First-principles data

When Si• with Ge, O and Si back bonds near the interface of HfO2/SiO2 on Si0.75Ge0.25(001) coherently strained to Si (0.6 Å into the Si0.75Ge0.25 from interface 1, the upper (001) face of Si0.75Ge0.25 against SiO2, total charge +1, reaction: Si-H + H on an anion → bare Si + H2) is calculated with r²SCAN (remark: one path at one site in one model; the reactants have a lower arrangement; the same calculation in HSE06 missed its lab check), the E_a,fwd is 0.17 eV and the ΔE = E_final − E_initial is -0.13 eV. When V_O in TaN(001)/a-HfO2/TaN(001) with 4.8 additional O/nm² (within the amorphous HfO2 layer, d = 8.1 Å from the electrode's outermost plane, interface 2, 3 Hf neighbours, 8.0×10¹³ cm^-2) is calculated with LAK (remark: one site in one model; only metastable here; includes a wider rearrangement of the stack; not checked against measurements), the E^f at E_F of the metal electrode, vs. O2 molecules is 5.68 eV, the gettering energy of this site's O at pre-existing N vacancies in the electrode (negative = favorable) is 4.05 eV and the energy cost of taking O from this site to the nearer interface (negative = energy gain) is 2.79 eV. We ran HSE06 on r²SCAN+rVV10 geometries on a slab model of the monoclinic HfO2 (011) surface (P21/c, free-standing, 8 cation layers) (ε_xx = ε_yy = -3%, clean slab) (remark: not checked against measurements) and found that its surface energy (mean of both faces, relative to the equally strained crystal) is 1.59 J m⁻², its E − E_bulk(monoclinic P21/c, unstrained) is 518.7 meV per cation, its energy of the equally strained parent crystal relative to the unstrained bulk monoclinic (P21/c) phase is 83.6 meV per cation and its vacuum-level difference ΔE_vac between the two sides (absolute value) is 0.00 eV. When gaseous Ag(Me-amd)⁻ (doublet, rearranged, anion of: (N,N'-dimethylacetamidinato)silver) is calculated with ωB97X-D3(BJ), the zero-point energy E_ZP is 3.538 eV. We ran transition-state theory on PBE0-D3(BJ) with Lindemann falloff on the gas-phase reaction cyclo[CH(SiCl3)CHCHCHCH] → cyclo[C(SiCl2)CHCHCHCH] + HCl (remark: the same calculation in ωB97M-V missed its lab check on main-group rates; the saddle lies below the separated products) and found that its log10 of the pressure-dependent rate constant in s⁻¹ at 300 °C and 100 Pa of N2 is -12.0. When an additional F atom in a-Ru50Ta50 (in one cell, at the highest saddle of the easiest endless path, with nearby atoms Ta 2.09, Ta 2.18, Ta 2.18, Ru 2.20 Å away) is calculated with r²SCAN (remark: a learned potential made the glass), the AIM charge of F is -0.83 e, the approximate volume change per added F atom is 9.9 Å3 and the maximum host-atom displacement d_max (found for ruthenium) is 0.75 angstrom. When an O atom (bonded to 2 Ga and 1 Zn; to 1 Ga and 3 Zn without the defect; 1.91 Å from the defect) at an O vacancy holding two H (charge +2; as one H on metal and a hydroxyl; the missing O was bonded to 2 Ga and 1 Zn; nearest metals Ga at 1.4 Å, Zn at 1.9 Å, Ga at 2.3 Å, Zn at 3.6 Å and Zn at 3.6 Å) in non-crystalline Ga-Zn oxide of metal composition Ga:Zn = 1:5 is calculated with LAK on r²SCAN geometries (remark: such values missed their lab check; a learned potential made the glass; includes a lasting rearrangement of the glass), the ¹⁷O quadrupole coupling C_Q (eQV_zz/h) is 4.18 MHz. When the reaction C4H12NSi* + NH3 → C4H14N2Si + H* at a full inhibitor layer of bis(dimethylamino)dimethylsilane (bound by SiMe2(NMe2)2 + H* → SiC4H12N* + C2H7N; 2.1 per nm²) on amorphous SiO2 surface bearing 4.1 OH groups per nm² (1.45 nm² supercell) is calculated with r²SCAN+rVV10 (remark: one patch of a glass that a learned potential made; the slab has a lower form), the d_TS(Si–N) of the bond formed in the reaction is 1.93 angstrom, the d_TS(H–O) of the bond formed in the reaction is 1.96 angstrom, the N–H separation at the saddle point for the bond that breaks is 1.02 angstrom, the Si–O separation at the saddle point for the bond that breaks is 2.26 angstrom, the lower bound on ν_imag of the transition state is 101 1/cm and the ZPE(TS) − ZPE(separated reactants) is 0.14 eV. When a 4-atom Cu cluster on Si(111), with one H on each top Si atom (unreacted with the surface) is calculated with rev-vdW-DF2 (remark: the same calculation in r2SCAN+rVV10 missed its lab check; rests on an intact structure that is metastable against reacting with the surface), the energy of the heaped or upright form less the flat-lying form is 0.23 eV. When Pd2YSi2 (I4/mmm) is calculated with RPBE + Boltzmann transport (remark: the same calculation in r2SCAN missed its lab check), the a-axis phonon-limited resistivity at 373 K is 29.3 μΩ·cm, the ρ_c(373 K), phonon-limited is 12.1 μΩ·cm and the orientationally averaged phonon-limited resistivity at 373 K is 19.9 μΩ·cm. When the reaction [C4H9O3P]H* + Mo(NtBu)2(NMe2)2 → [C4H9O3P]Mo(NtBu)2(NMe2)* + HNMe2 (Mo(NtBu)2(NMe2)2 = bis(tert-butylimido)bis(dimethylamido)molybdenum) at a full inhibitor layer of butylphosphonic acid (bound by BuPO3H2 → PC4H10O3* + ½ H2; 5.6 per nm²), less one molecule per cell, on TiN (100), bare (surface cell area 1.78 nm², p = 10 Pa) is calculated with transition-state theory on optB88-vdW//r²SCAN+rVV10 (remark: not checked against measurements; from a constrained structure, not a true saddle; with estimated vibrations), the activation energy for reaction out of the adsorbed state from the Arrhenius equation at 250 °C is 4.53 eV, the log10 of the rate constant from the adsorbed state in s⁻¹ at 250 °C is -35.0 and the log10 of the reactive sticking probability at 250 °C is -45.6. We ran LAK on r²SCAN geometries on an O atom (bonded to 2 In and 2 Zn at 1.96 to 2.16 Å) in non-crystalline In–Ga–Zn oxide with [In]:[Ga]:[Zn] = 3:1:2 (quenched sample no. 4, free of defects) (remark: such values missed their lab check; a learned potential made the glass) and found that its ¹⁷O quadrupole coupling C_Q (eQV_zz/h) is -0.75 MHz. We ran r²SCAN on a Zn atom (bonded to 4 O; 3.34 Å from the defect) at an O vacancy holding two H (charge 0; as two H on metals; the missing O was bonded to 2 Ga and 1 Zn; nearest metals Ga at 1.7 Å, Zn at 2.0 Å, Ga at 2.0 Å, Ga at 3.1 Å and In at 3.4 Å) in non-crystalline In–Ga–Zn oxide with [In]:[Ga]:[Zn] = 1:3:2 (remark: not checked against measurements; a learned potential made the glass; with the core hole its sign may differ) and found that its Zn 1s XPS binding energy shift (initial-state approximation) referenced to the mean of all Zn sites in the defect-free film is 0.44 eV and its initial-state Zn 1s core-level shift (CLS) from the same atom's binding energy in the pristine structure is 0.26 eV. We ran HSE06 on an oxygen-on-carbon substitution in 3C-SiC (3C polytype, charge +1, spin 1/2, about Td symmetry, nucleus: C with 4 Si at 1.88 to 1.89 Å, 3.59 Å from the atom with the most spin, mean of 6 alike) (remark: the cell is far too small for this state) and found that its isotropic ¹³C hyperfine coupling constant is 17.5 MHz, its axial component b of the carbon-13 hyperfine tensor (A∥ = a + 2b) is -0.03 MHz, its site spin magnetisation (Voronoi-cell integration) is 0.003 electrons and its s-orbital spin population in the atom's PAW sphere is 0.002 electrons. We ran transition-state theory on rev-vdW-DF2//r²SCAN+rVV10 on the reaction AcOH → C2H3O2* + H* (by C-H scission; AcOH = acetic acid) on clean (110) surface of molybdenum (surface cell area 1.12 nm², p = 10 Pa) (remark: this method missed its lab check on sticking probabilities; the adsorbed molecule has a nearly broken bond; with estimated vibrations) and found that its log10 of the rate constant from the adsorbed state in s⁻¹ at 250 °C is 7.5. We ran HSE06 on r²SCAN+rVV10 geometries on vacancy-compensated Mg-doped Pca2₁ Hf0.5Zr0.5O2, Mg on 3.12% of cation sites and vacancies on 1.56% of O sites ((111) film, ε_xx = ε_yy = 0%, single SQS cell (Zr16Hf15MgO63), lowest unconstrained switching pathway found, 32 f.u. switched) and found that its calculated band gap (at the transition state) is 5.66 eV. When atomic O adsorbed on W(110), with half a layer of O in threefold hollows (2×1) (adsorbate density 0.88 nm^-2) is calculated with r²SCAN+rVV10 (remark: not checked against measurements; a bond of the surface opens), the adsorption energy (negative if bound) is -6.87 eV and the adsorption energy with respect to 1/2 O2(g) is -4.04 eV. When an O atom (bonded to 1 C at 1.48 Å and 1 Si at 1.69 Å with an angle of 120°; 5.1 Å from the defect's centre; 0.6 Å into the amorphous SiO2 from the interface at the C face (000-1) of 4H-SiC) at an O vacancy (charge 0; 1.7 Å into the amorphous SiO2 from the interface at the C face (000-1) of 4H-SiC) in a stack of SiO2 on polar 4H-SiC surfaces is calculated with PBEsol ΔSCF on HSE06 geometries (remark: atoms' shifts narrowly missed their lab check; one small model of the interface), the ΔE_B(O 1s) referenced to the average line position inside the a-SiO2 layer without the defect is -0.53 eV, the initial-state O 1s CLS vs. the mean line of the defect-free a-SiO2 interior is 0.72 eV and the core-hole relaxation contribution to the O 1s chemical shift vs. the defect-free a-SiO2 interior average is -1.25 eV. When the initial uptake of RuO4 after the inhibitor aniline (100 Pa; a layer with a one-molecule gap in each cell wherever it stays) on clean (0001) surface of ruthenium in comparison with amorphous SiO2 bearing 4.1 OH per square nanometer (precursor partial pressure 10 Pa) is calculated with transition-state theory on optB88-vdW//r²SCAN+rVV10 (no better than guessing on published processes) (remark: r2SCAN+rVV10 missed its lab check on sticking probabilities; first steps on ideal surfaces, not a film's selectivity; one patch of a glass that a learned potential made; the limits are for a further step that takes 1 s or no time; the slab has a lower form; this approach missed its lab check on selectivity; uptake on Ru(0001) may be too high), the lower bound on log10(r_uptake on Ru(0001) / r_uptake on SiO2) at 150 °C is 10.1, the lower bound on log10(r_uptake on Ru(0001) / r_uptake on SiO2) at 250 °C is 9.0, the lower bound on log10(r_uptake on Ru(0001) / r_uptake on SiO2) at 350 °C is 8.2, the maximum log10 ratio of uptake rates, Ru(0001) over SiO2, at 150 °C (upper bound) is 22.2, the maximum log10 ratio of uptake rates, Ru(0001) over SiO2, at 250 °C (upper bound) is 21.1 and the maximum log10 ratio of uptake rates, Ru(0001) over SiO2, at 350 °C (upper bound) is 20.3. We ran LAK on r²SCAN geometries on a Zn atom (neighbours O at 1.89, 1.89 and 1.98 Å; H at 1.70 Å; nearest metal Ga at 3.12 Å; 1.7 Å from the defect) at interstitial H (charge 0; as H on metal; nearest metals Zn at 1.7 Å, Zn at 1.7 Å, Ga at 3.1 Å, Ga at 3.2 Å and Zn at 3.4 Å) in InGaZnO4 (amorphous) (remark: a learned potential made the glass; the structure isn't a minimum in HSE06; the isotropic part lacks core polarization; this form is never the stable one in HSE06) and found that its a_iso(⁶⁷Zn) is -33.4 MHz, its smallest-magnitude principal component of the zinc-67 hyperfine interaction is -16.2 MHz, its principal ⁶⁷Zn hyperfine coupling constant of intermediate magnitude is -38.7 MHz and its ⁶⁷Zn hyperfine principal value (largest in magnitude) is -45.4 MHz. We ran r²SCAN-D4//ωB97X-D3(BJ) on gaseous CF3Br (name: bromotrifluoromethane) (remark: not checked against measurements) and found that its electron affinity E(optimized neutral) − E(optimized anion) is 1.00 eV and its VDE of the anion is 2.95 eV. We ran r²SCAN with HSE06 band edges on an arsenic interstitial in C40 MoSi2 (growth conditions chosen to minimise the dopant's formation energy, As chemical potential -0.02 eV referenced to the element) (remark: an unsure finite-size correction; a lower state may be missing; the defect may not keep this charge in a larger cell; not checked against measurements) and found that its formation energy at the VBM for charge state -2 is 10.44 eV and its formation energy at the VBM for charge state -3 is 11.33 eV. We ran RPBE on O at the (20-21)[1-210] symmetric tilt grain boundary in hcp Ru (1.39 solute atoms per nm²) (remark: the same calculation in r2SCAN missed its lab check) and found that its segregation energy at the most favorable segregation site, referenced to the lowest-energy bulk Ru site (negative means segregation is favorable) is -1.06 eV. We ran ωB97X-D3(BJ) on gaseous ZnCl(iPr-amd) (name: chloro(N,N'-diisopropylacetamidinato)zinc) and found that its charge on the Zn atom from Hirshfeld population analysis (HPA) is 0.51 e, its charge on the Cl atom from Hirshfeld population analysis (HPA) is -0.36 e and its Hirshfeld charge on the N,N'-diisopropylacetamidinato ligand is -0.15 e. We ran optB88-vdW//rev-vdW-DF2 on the HfSi(1 1 0) surface (Pnma) (outer planes as cut: Hf/Si/Si/Hf at depths of 0.0/0.4/0.7/1.2 Å, axes: 6.9 × 3.8 × 5.2 Å) (remark: not checked against measurements) and found that its surface energy is 1.88 J m⁻². We ran r²SCAN+rVV10 on Mg/O co-substituted zinc-blende Al0.67Sc0.33N with cation-site Mg and anion-site O fractions of 2.08% and 2.08% respectively (fully relaxed Al31Sc16MgN47O supercell, one special quasi-random structure) and found that its ECN of N is 3.8, its average bond length l_av of N is 1.950 angstrom, its ECN of O is 3.7 and its average bond length l_av of O is 1.994 angstrom. When a vacancy on the aluminum sublattice in IrAl3 (P63/mmc) (Al 2b site) is calculated with LAK + defect scattering theory (remark: not checked against measurements; the lattice has imaginary phonons in one or more functionals; may not be converged with the cell's size), the Δρ_0,avg/c in the dilute limit is 19.5 μΩ cm per at.%. We ran r²SCAN on r²SCAN+rVV10 geometries on a free-standing (110) film of 6 cation layers cut from tetragonal (P42/nmc) Hf0.5Zr0.5O2 (indexed on a 3.6 × 3.6 × 5.2 Å cell, Hf and Zr in alternate planes, with 2 HF taken up on each face per 26 Å² cell) (remark: not checked against measurements; it may have no barrier to the lower form; only metastable) and found that its surface energy (mean of both faces, relative to the crystal and free HF at 0 K) is -1.11 J m⁻², its energy measured from the monoclinic (P21/c) bulk and a reservoir of free HF at 0 K is -188.4 meV per cation and its binding energy per adsorbed HF relative to the pristine film (negative for favorable binding) is -2.479 eV. We ran scalar-relativistic r²SCAN on an isolated pair of neutral Fe and Pb atoms (lowest electronic state found, relative to the separate atoms) (remark: not checked against measurements) and found that its E_int at R = 0.8 Å is 474.9 eV and its E_int at R = 0.9 Å is 295.0 eV. When the reaction [C4H12NSi]H* + Ru(EtCp)2 → [C4H12NSi]Ru(EtCp)* + EtCpH (Ru(EtCp)2 = bis(ethylcyclopentadienyl)ruthenium) at a full inhibitor layer of bis(dimethylamino)dimethylsilane (bound by SiMe2(NMe2)2 + 2 H* → SiC4H13N* + C2H7N; 2.0 per nm²) on OH-terminated a-WO3 (4.1 OH/nm²) as a model for tungsten native oxide (1.46 nm² supercell) is calculated with HSE06-D3(BJ)//r²SCAN+rVV10 (remark: not checked against measurements; a structure isn't fully relaxed; from a constrained structure, not a true saddle; one patch of a glass that a learned potential made), the E_TS relative to the separated reactants is 4.24 eV and the energy barrier with respect to the adsorbed state is 5.12 eV. When an H atom (neighbours Ga at 1.59 Å (which has 3 O), Ga at 1.90 Å (5 O); nearest O at 2.58 and 2.66 Å) at an O vacancy holding one H (charge 0; as H on metal; the missing O was bonded to 3 Ga; nearest metals Ga at 1.8 Å, Ga at 2.0 Å, Ga at 2.1 Å, Ga at 3.2 Å and Ga at 3.4 Å) in non-crystalline Ga-Zn oxide of metal composition Ga:Zn = 5:1 is calculated with r²SCAN (remark: a learned potential made the glass; it may ionize in a larger cell; this form is never the stable one in HSE06), the s-orbital spin population in the atom's PAW sphere is 0.010 electrons. We ran rev-vdW-DF2 on dissociation of cyclo[CH(SiI)CHCHCHCH]* into cyclo[CH(Si)CHCHCHCH]* and I* on the Ni-terminated (100) slab of δ-Ni2Si (b < a < c) (remark: this method missed its lab check) and found that its transition-state energy relative to the adsorbed reactant is 0.14 eV.